Computed values

| Formula | Symmetry | Case | Theory | Density of states within about 0.2 eV of the Fermi level [states/eV per atom] | Mean Fermi velocity [10⁵ m/s] | Spin polarisation near the Fermi level [%] | Largest spin moment on one atom [μB] |
|---|---|---|---|---|---|---|---|
| TiWMoCo | Imm2 | on the lattice of TiNbMoCo | r2SCAN+rVV10 | 0.720 | 3.947 | 22.92 | 1.647 |